First-principles data

near-interfacial V_O defect with one Cl atom added, a-HfO2 on a-In2O3, 1.3 Å into the amorphous In2O3 from interface 1 by HSE06 (remark: one site in one model; shallow levels aren't counted) → stable charge across the gap of amorphous In2O3 1 e